[r2SCAN] ZnCu6Si (P-6m2): cell volume per atom = 11.7 Å³ per atom
[PBEsol] ScHfS (P4/nmm): cell volume per atom = 19.2 Å³ per atom
[SevenNet-0 (machine-learned potential)] ordered Hg0.75Zn0.25Se (R3m): lowest zone-centre optic mode frequency (negative when imaginary) = 16.64 cm-1
[r2SCAN] Pt2AgGa (I4/mmm): formation energy per atom = -0.34 eV atom⁻¹
[OFR2] ZrMoN (P31m): density of states within about 0.2 eV of the Fermi energy = 0.366 states/eV per atom
[PBEsol] NaIF (I4/mmm): lowest zone-centre optic mode frequency (negative when imaginary) = -102.6 cm-1
[PBEsol] NbIrCo2 (P4/mmm), under biaxial strain of +1.6% in the (110) plane: electron-phonon resistivity at 300 K = 12.7 μΩ cm
[PBEsol] NaLiSe2 (P-6m2): density of states within about 0.2 eV of the Fermi energy = 0.404 states/eV per atom, mean magnitude of the group velocity on the Fermi surface = 5.587 10⁵ m/s